Calculated properties

crystal & space group & case & functional & remark & result \\
\hline
TiSi2 & Fddd & Cl trapped at a vacancy of Si & RPBE on rescaled r2SCAN geometries & not checked against measurements & log₁₀ c$_{v}$ for 50% Cl trapping at 100 °C (c$_{v}$ in vacancies per host atom) -63.5; log₁₀ c$_{v}$ for 50% Cl trapping at 400 °C (c$_{v}$ in vacancies per host atom) -35.2; log₁₀ c$_{v}$ for 50% Cl trapping at 800 °C (c$_{v}$ in vacancies per host atom) -22.1 \\
the gas-phase reaction [AlMe2(NH2)]2 → 2 AlMe2(NH2) & - & - & a collision-limit estimate on ωB97M(2)//PBE0-D3(BJ) & not checked against measurements & maximum possible log10 k∞ at 200 °C, k∞ in s⁻¹ -5.4; maximum possible log10 k∞ at 300 °C, k∞ in s⁻¹ -1.0; maximum possible log10 k∞ at 400 °C, k∞ in s⁻¹ 2.1 \\
wurtzite AlN alloyed with Ca and Ti at 8.33% and 8.33% of the cation sites, respectively & - & stress-free, one quasi-random Al40Ca4Ti4N48 cell & PBEsol & - & static dielectric tensor component ε$_{11}$ = ε$_{22}$ at constant strain (3 ∥ c) 9.60; static dielectric constant along c at fixed strain 12.18 \\
product complex of the gas-phase reaction Al(CH3CH(CH3)O)(CH3)2 + SiH(NH2)3 → AlH(CH3CH(CH3)O)(CH3) + Si(CH3)(NH2)3 & - & singlet; second reactant: a molecular model of a hydride on nitride; surface modeled: silicon nitride & r2SCAN-D4//ωB97X-D3(BJ) & not checked against measurements & H(298 K) − ΣH(free reactants, 298 K) -126.3 kJ mol⁻¹ \\